Computed values

[PET-MAD-S 1.6+D3(BJ) (machine-learned potential)] Bi₂OS₂ in No. 129, (001) biaxial strain, ε∥ = +3%, ε⊥ = 0: strain-induced change in total energy = 23.46 meV/atom, average in-plane normal stress (+ tensile, − compressive) = 5.408 GPa
[r2SCAN+D3(BJ)] SnHfS₄ in No. 156, uniaxial strain ∥ [11̄00]: +3%: strain-induced change in total energy = 8.222 meV/atom, uniaxial tensile stress (negative in compression) = 3.798 GPa